Calculated properties

Task: estimate the DFT-PBEsol result for TiCo8 [I4/mmm].
Answer: formation energy -0.09 eV per atom